Simulation summary

With HSE06 hybrid DFT, we obtain for RbCdInI4Br2 [C2] (-0.75% biaxial strain in the (001) plane) a longest I–neighbour distance in the first coordination sphere of 2.993 Å and a strain perpendicular to the (001) plane of 0.926 %.

With HSE06 hybrid DFT, we obtain for Rb2TeBr2Cl2I2 [C2/m] (-4.5% uniaxial strain along [010]) a longest I–neighbour distance in the first coordination sphere of 2.922 Å and an average lateral strain of 1.965 %.

Calculations on KSbI₄ [C2/m] (-0.75% (100) biaxial strain) with HSE06+D3 yield a longest I–neighbour distance in the first coordination sphere of 3.057 Å and a strain perpendicular to the (100) plane of 0.655 %.

Calculations on PbSbSe₂I [C2/m] (pressure: 6 GPa) with HSE06 hybrid DFT yield a longest I–neighbour distance in the first coordination sphere of 3.100 Å and a dilatation ΔV/V of -14.31 %.

Calculations on C₄H₇I₂NTe₂ [Cc] (under uniaxial strain of +3.6% in the [001] direction, other dimensions fixed) with HSE06 hybrid DFT (remark: doubtful: the result may have an error that comes from the set-up or the analysis) yield a longest I–neighbour distance in the first coordination sphere of 3.687 Å.

With HSE06 hybrid DFT, we obtain for Rb2MgIBr3 [Immm] (at 3 GPa) a longest I–neighbour distance in the first coordination sphere of 2.745 Å and a dilatation ΔV/V of -12.63 %.

Calculations on B₂Br₃I₃ [Pm] (pressure: 2 GPa) with HSE06+D3 yield a longest I–neighbour distance in the first coordination sphere of 2.103 Å and a dilatation ΔV/V of -22.58 %.

Calculations on HMnOI [Pmc2₁] (-1% (010) biaxial strain) with r2SCAN meta-GGA yield a longest I–neighbour distance in the first coordination sphere of 2.998 Å and a strain perpendicular to the (010) plane of 0.633 %.

With HSE06+D3, we obtain for C13H6F3I2N [P212121] (at 6 GPa) a longest I–neighbour distance in the first coordination sphere of 2.075 Å and a dilatation ΔV/V of -23.76 %.

Calculations on CdI₃ [C2] (+2.4% (100) biaxial strain) with r2SCAN meta-GGA yield a longest I–neighbour distance in the first coordination sphere of 2.937 Å and a strain perpendicular to the (100) plane of -0.242 %.